Simulation summary

| crystal | case | functional | remark | result |
|---|---|---|---|---|
| the fcc Cu(111) / 6.8 C atoms per nm² / hcp Ru(0001) junction | listed from the bottom up, matched at 13:12 surface cells, strained by up to 1.4%, each crystal's close-packed rows turned from the last one's by 16° | r2SCAN meta-GGA | an idealized interface | mean net Bader charge on interlayer C -0.85 e; nearest-neighbour C–Cu spacing (minimum) 1.88 angstrom; nearest-neighbour C–Ru spacing (minimum) 1.92 angstrom |
| the C54 TiSi2(001) / 7.7 C atoms per nm² / bcc Mo(110) junction | listed from the bottom up, matched at 4:11 surface cells, strained by up to 2%, each crystal's close-packed rows turned from the last one's by 13°, with a the shortest axis and c the longest | r2SCAN meta-GGA | an idealized interface; a lower structure may exist | mean net Bader charge on interlayer C -1.50 e; nearest-neighbour C–Si spacing (minimum) 2.92 angstrom; nearest-neighbour C–Ti spacing (minimum) 2.21 angstrom; nearest-neighbour C–Mo spacing (minimum) 2.01 angstrom |